DFT-HSE06 run on Al2Rh3Mo (P4/mmm, no. 123), (110) surface, 4.0 Å thin film finished: WF = 4.7 eV
rev-vdW-DF2 run on Au8Pd2Y, slab model of the (100) surface, thickness: approx. 7 Å, indexing: ordered cell finished: WF = 5.1 eV
DFT-r2SCAN run on Pd4CaP2 (P42/mnm, no. 136), (001) surface, 9.2 Å thin film finished: WF = 4.2 eV
DFT-r2SCAN run on Ca4In2O (I41/amd), (001) surface, 20.5 Å film finished: WF = 3.3 eV
DFT-r2SCAN run on BaSr3Pd (I4mm), (100) surface, 12.1 Å film finished: WF = 2.5 eV
DFT-HSE06 run on AuLaBa2 (P4mm, no. 99), (110) surface, 5.5 Å thin film finished: WF = 2.3 eV
v2-sregTM run on GaZnRhIr (F-43m, no. 216), (110) surface, 6.3 Å thin film finished: WF = 4.9 eV
DFT (LDA) run on NiIr2O6 (P42/mnm, no. 136), (001) surface, 13.9 Å thin film finished: WF = 6.2 eV
DFT-PBEsol run on CrLaS3 (Pnma, no. 62), (010) surface, 5.7 Å thin film finished: WF = 4.7 eV
WC run on In2Ag2MgSr (P-3m1, no. 164), (11-20) surface, 9.4 Å thin film finished: WF = 3.4 eV
DFT-PBEsol run on Mn2Pd6Ag (C2/m), (100) surface, 4.1 Å film (remark: not the ground state) finished: WF = 4.5 eV
DFT-PBEsol run on RhIr3 (P63/mmc, no. 194), (0001) surface, 6.6 Å thin film finished: WF = 5.7 eV